Computed values

Calculations on monoclinic Ni3AuCu2Sn2 in Pm, monoclinic ((001) biaxial strain, ε = -2.4%) with PET-OMat-S (machine-learned potential) yield a volume of 14.4 Å³ per atom.